Simulation summary

PBEsol on r2SCAN+rVV10 geometries run on In/F co-substituted anatase TiO2 with 1 In on the Ti sublattice and 1 F on the O sublattice per 8 f.u., lowest arrangement found, stress-free, space group Cmm2, the ideal anatase cell's axes a ≤ b (remark: not checked against measurements) finished: mean Ti Born charge Z* parallel to a = 6.08 e, ⟨Z*bb⟩ of Ti = 6.48 e, mean Born effective charge Z*cc of Ti = 5.57 e, mean In Born charge Z* parallel to a = 3.51 e, ⟨Z*bb⟩ of In = 3.65 e, mean Born effective charge Z*cc of In = 4.11 e
DFT-r2SCAN run on low-density a-InGaZnO4 model with ρ = 5.53 g·cm⁻³, Zn atom (neighbours O at 1.93, 1.94, 1.94 and 2.05 Å; nearest metal Zn at 3.06 Å), defect-free, quenched sample 5 (remark: not checked against measurements; a learned potential made the glass) finished: initial-state Zn 1s core-level binding energy shift relative to the Zn average in the defect-free film = -0.21 eV
ωB97X-D3(BJ) run on gaseous AlF3(py)⁺, doublet, cation of: trifluoro(pyridine)aluminium finished: Hirshfeld charge of the aluminum atom = 0.66 e, Hirshfeld atomic charge of each F = -0.30 e, Hirshfeld charge on the pyridine ligand = 1.24 e, Hirshfeld spin population ρ_spin(Al) = 0.00, Hirshfeld Nα − Nβ for each F atom = 0.00, Hirshfeld spin population on the pyridine ligand = 1
B2GP-PLYP-D3(BJ)//ωB97X-D3(BJ) run on the gas-phase dissociation TiCl3(NSi2H6) → TiCl3 + NSi2H6 (remark: not checked against measurements) finished: energy required to break the bond at T = 0 K = 4.12 eV
LAK + Boltzmann transport with a constant mean free path run on rhombohedral B6 Ba1 Ni12 (space group R-3m, rhombohedral), r2SCAN structure (remark: not checked against measurements) finished: three-axis average of the transverse orbital MR at a field-mean free path product of 100 T nm = 2.5 %, three-axis average of the transverse orbital MR at a field-mean free path product of 1000 T nm = 49 %, three-axis-averaged longitudinal orbital magnetoresistance at Bλ = 100 T·nm = 1.2 %, three-axis-averaged longitudinal orbital magnetoresistance at Bλ = 1000 T·nm = 20 %
DFT-r2SCAN run on β-Si3N4, Si-site Cd, charge -2 finished: Bader partial charge q on one nitrogen atom lying 3.4 Å from the defect center = -2.31 e
RPBE//r2SCAN+rVV10 run on AlN(0001) with H background coverage around the reaction site, reaction Cl* → Cl(g) (desorption of a radical) at a surface Al atom, H on three top atoms in four, a neighbouring Al bears H, 1.00 nm² cell (remark: not checked against measurements) finished: desorption energy = 4.70 eV
PBE0-D3(BJ)//ωB97X-D3(BJ) run on dissociative electron ionisation of an isolated SiH3F molecule into SiH3⁺, atomic fluorine and 2 outgoing electrons (remark: not checked against measurements) finished: thermochemical threshold Eth(0 K) = 14.40 eV
rev-vdW-DF2 run on pseudomorphic Ir on clean TiC(100) (remark: the same calculation in r2SCAN+rVV10 missed its lab check on wetting) finished: energy change per atom on transferring metal from its unstrained bulk to monolayer 1 (negative when it wets) = 0.85 eV, incremental formation energy per atom of layer 2 vs. unstrained bulk metal = 0.29 eV, incremental formation energy per atom of layer 3 vs. unstrained bulk metal = 0.47 eV, surface energy change Δγ at 1 ML, with the film metal referenced to its bulk = 1.47 J m-2, adsorption energy per atom of the first monolayer, free-atom reference (positive = exothermic) = 6.85 eV
ωB97M-V//ωB97X-D3(BJ) run on gaseous SiCl(OH)2, name: chlorodihydroxosilicon finished: Si 3p AO contribution to the excess-electron MO (optimized anion) = 36 %, Si 3s AO contribution to the excess-electron MO (optimized anion) = 35 %, Cl 3p AO contribution to the excess-electron MO (optimized anion) = 11 %, O 2p AO contribution to the excess-electron MO (optimized anion) = 7 %, H 1s AO contribution to the excess-electron MO (optimized anion) = 6 %, rms radius of the anion orbital holding the extra electron after geometry relaxation = 1.8 Å
RPBE run on C54 TiSi2(001) / 7 atomic planes of N-terminated rock-salt TiN(111) / bcc Mo(110) junction, listed from the bottom up, matched at 7:18:20 surface cells, strained by up to 3.1%, each crystal's close-packed rows turned from the last one's by 15° then 0°, with a the shortest axis and c the longest (remark: the same calculation in r2SCAN missed its lab check; an idealized interface; a lower structure may exist) finished: work of adhesion (between the lower TiSi2 and the TiN) = 2.31 J/m², work of adhesion between the TiN and the upper Mo = 3.87 J m-2
DFT-r2SCAN run on orthorhombic Al2 Ge2 Sr3 (space group Immm, orthorhombic), axes a < b < c finished: a-axis lattice constant = 4.235 Å, lattice parameter b = 4.868 Å, lattice constant c = 19.238 Å